Calculated properties

AuCu5Sn4 in #1, neutral Vac_Sn (site 2 of 4), 30-atom cell, chemical potentials of the pure elements
functional: PBEsol
defect formation energy: -0.08 eV

RbInP in #12, (010) face, 6.2 Å thick film
functional: optB88-vdW
remark: doubtful: it includes the strain energy of another functional's geometry
surface energy γ: 0.59 J/m^2

Ag3Zn2F8 in #12, (110) face, 11.1 Å thick film
functional: WC
CBM depth below vacuum: 6.88 eV

PbGeTeO6 in P312, (11-20) surface, 10.2 Å film
functional: N12
ionization potential: 7.09 eV

Ta3V2Mo3 in #71, (010) face, 4.5 Å thick film
functional: HSE06
workfunction: 4.61 eV

ZrCu4Zn in #216, neutral Vac_Cu, 24-atom cell, chemical potentials of the pure elements
functional: r2SCAN
defect formation energy: 1.25 eV

Cu2HfSe3 in #11
functional: r2SCAN
remark: doubtful
electron band mass: 0.87 m0

CsNa2P in #59
functional: r2SCAN
lattice parameter a: 4.971 Å
unit-cell edge length b: 6.982 Å
cell length c: 7.366 Å

Pb7Se4Te3 in #71, neutral H_i, 28-atom cell, chemical potentials of the pure elements
functional: r²SCAN+SOC
remark: doubtful: it includes the strain energy of another functional's geometry
defect formation energy: 1.07 eV

Sc2Ge in #129, (001) face, 14.8 Å thick film
functional: HSE06
remark: doubtful: it includes the strain energy of another functional's geometry
surface energy γ: 0.99 J/m^2

TiAlO3 in #62
functional: r2SCAN
net magnetization: 0.20 μB/atom

Hf3PtS8, neutral Vac_Hf (site 1 of 2) in a sheet, supercell of 36 atoms
functional: HLE16
max. atomic spin moment ms: 0.447 Bohr magnetons

YCoSn in #62, Pt_Co, substitution level 1/8
functional: optPBE-vdW
remark: doubtful: it includes the strain energy of another functional's geometry
substitutional energy: -1.49 eV

D03 Fe3Ga in Fm-3m, Cu substituting for Fe (next to 8 Fe), 1 in 24
functional: LDA (VWN)
density of states within about 0.4 eV of the Fermi energy: 1.000 states/eV per atom
spin polarization P close to the Fermi level: -23.37 %
net spin magnetization integrated over the cell: 43.69 Bohr magnetons
max. atomic spin moment ms: 2.373 Bohr magnetons

Ti2SiAsTe2, neutral As_Ti in a sheet, supercell of 24 atoms
functional: HISS
remark: doubtful
workfunction: 4.75 eV

TiTaO4 in #14, (010) face, 9.4 Å thick film
functional: r2SCAN
surface energy γ: 1.21 J/m^2

CaPtP in #194, (11-20) face, 4.0 Å thick film
functional: rev-vdW-DF2
remark: doubtful: it includes the strain energy of another functional's geometry
surface energy γ: 1.25 J/m^2

CsCl-type VRu, (110) face, 16.8 Å thick film
functional: BLYP
remark: doubtful: it includes the strain energy of another functional's geometry
surface energy γ: 1.53 J/m^2

RbNa2Bi in #59
functional: PET-OMat-S (machine-learned potential)
formation energy per atom: -0.36 eV atom⁻¹

BaSrGa2F10 in C2
functional: r2SCAN
formation energy per atom: -3.47 eV atom⁻¹

YRhBi2 in C2/m
functional: PBEsol
K0: 73 GPa

PtZn3 in #59, (100) face, 6.5 Å thick film
functional: OFR2
remark: doubtful
workfunction: 4.62 eV

UGeTe in #139, neutral Ge_Te, supercell of 30 atoms
functional: PBEsol
density of states within about 0.4 eV of the Fermi energy: 2.076 states/eV per atom
spin polarization P close to the Fermi level: 69.38 %
net spin magnetization integrated over the cell: 17.16 Bohr magnetons
max. atomic spin moment ms: 1.663 Bohr magnetons

europium oxide fluoride in #166, (0001) face, 12.8 Å thick film
functional: PET-OMat-S (machine-learned potential)
surface energy γ: 0.79 J/m^2

Ca2CdI6 in #12, 2D form, 1L
functional: rVV10
ionization potential: 6.64 eV

PtSSe in P3m1, neutral S-on-Se antisite (site 1 of 3), 36-atom cell
functional: rev-vdW-DF2
density of states within about 0.4 eV of the Fermi energy: 0.214 states/eV per atom

Mg2ZnAl3Sb3Te3 in #8
functional: PET-OMat-S+D3(BJ) (machine-learned potential)
K0: 47 GPa

K4AgCl5 in I4
functional: r2SCAN
remark: doubtful
hole eff. mass (directional harmonic avg.): 2.002 m0

pyrochlore indium digermanate, Rh_In, substitution level 1/8
functional: r2SCAN
net spin magnetization integrated over the cell: 2 Bohr magnetons
max. atomic spin moment ms: 1.313 Bohr magnetons

MnGa4 in #166, Ru_Mn, substitution level 1/6
functional: PBEsol
density of states within about 0.4 eV of the Fermi energy: 0.460 states/eV per atom
spin polarization P close to the Fermi level: 8.87 %
net spin magnetization integrated over the cell: 0.234 Bohr magnetons
max. atomic spin moment ms: 1.260 Bohr magnetons

calcium pyroniobate in #12, (110) face, 10.9 Å thick film
functional: r²SCAN+rVV10
surface energy γ: 0.91 J/m^2

ordered CaSn0.5Ge0.5Se2 in #10, neutral Vac_Sn, 32-atom cell, chemical potentials of the pure elements
functional: HSE06
remark: doubtful: it includes the strain energy of another functional's geometry
defect formation energy: 1.36 eV